Computed values

At the rSCAN level, a B_{C} center in AlNb2C MAX phase (space group P6_3/mmc, #194) (with 25% boron) shows a density of states N(E) averaged over approximately EF ± 0.4 eV of 0.357 states/eV per atom.
At the PBEsol level, hcp Re (space group P63/mmc) shows a density of states N(E) averaged over approximately EF ± 0.4 eV of 0.828 states/eV per atom.
At the r2SCAN level, Al4CuPt (space group I422, #97) shows a density of states N(E) averaged over approximately EF ± 0.4 eV of 0.332 states/eV per atom.
According to LDA, a Ge_{i} (q = 0) center in ordered Si0.5Ge0.5 (space group Iba2, #45) (32-site supercell) has a density of states N(E) averaged over approximately EF ± 0.4 eV of 0.257 states/eV per atom.
At the optB86b-vdW level, Cl substituting for Te (site 2 of 2) in In4Te3 (space group R-3m) (16.7% Cl) shows a density of states N(E) averaged over approximately EF ± 0.4 eV of 0.363 states/eV per atom.
At the PBEsol level, a Ta_{W} center (site 3 of 4) in ordered W0.875Mo0.125 (space group C2/m, #12) (1 of 21 replaced) shows a density of states N(E) averaged over approximately EF ± 0.4 eV of 0.478 states/eV per atom.
According to PBEsol, a Bi_{Pb} center (site 1 of 3) in PbGe (space group P3m1, #156) (1 of 12 replaced) has a density of states N(E) averaged over approximately EF ± 0.4 eV of 0.448 states/eV per atom.
At the PBE level, a neutral Ni vacancy in Cu7Ni (space group Fm-3m) (32-atom cell) shows a density of states N(E) averaged over approximately EF ± 0.4 eV of 0.386 states/eV per atom.
According to LDA, YIn3N4 (space group Pm-3m) (remark: doubtful: the average over energy may be far from the value at the Fermi level itself, and can even change the other way) has a density of states N(E) averaged over approximately EF ± 0.4 eV of 0.244 states/eV per atom.
At the PBE level, a Pd_{Ni} center in NiAl (nickel monoaluminide) (space group Cmmm, #65) (-2% equibiaxial strain parallel to (110), Pd doping level 12.5%) shows a density of states N(E) averaged over approximately EF ± 0.4 eV of 0.411 states/eV per atom.
At the optB88-vdW level, a V_{S} (q = 0) center (site 4 of 4) in ordered HfSTe0.5Se0.5 (space group P3m1, #156) (36-site supercell) (remark: doubtful) shows a density of states N(E) averaged over approximately EF ± 0.4 eV of 0.302 states/eV per atom.
At the PBE+D3(BJ) level, Bi substituting for Se in TaSeTe (space group R3m) (8.33% Bi) shows a density of states N(E) averaged over approximately EF ± 0.4 eV of 0.565 states/eV per atom.